Calculated properties

- trigonal C2 Hf1 Si1 in P3m1: DFT-LDA Debye characteristic temperature from elastic data 417.5 K
- orthorhombic Ba1 Hf2 O6 Sr1 in Cmmm: DFT (PBE) Debye characteristic temperature from elastic data 479.0 K
- tetragonal Al1 As2 Ga1 in P4/mmm: GFN1-xTB (tight binding) Debye characteristic temperature from elastic data 285.9 K
- monoclinic Ge1 Ni2 Pd4 Sn2 in Pm: MACE-MPA-0 (machine-learned potential) Debye characteristic temperature from elastic data 223.3 K
- hexagonal N6 Nb1 Ta4 V1 in P-6: PET-OMAD-S (machine-learned potential) Debye characteristic temperature from elastic data 560.8 K
- SnSiO4 in P21: MACE-MPA-0 (machine-learned potential) Debye characteristic temperature from elastic data 367.2 K
- trigonal Co1 Te2 Zn1 in P-3m1: DFT (PBEsol) Debye characteristic temperature from elastic data 244.9 K
- tetragonal Mg2 N4 Si1 Sn1 in I-4: DFT (PBEsol) Debye characteristic temperature from elastic data 610.3 K